Computed values

crystal  space group  functional  result
LaTa₂O₅N  #4  r²SCAN  average electron effective mass 1.20 m0
Fr3Pt2O4  Cmcm  HSE  max abs(m) in Pt atomic spheres 0.29 μB; max abs(m) in O atomic spheres 0.18 μB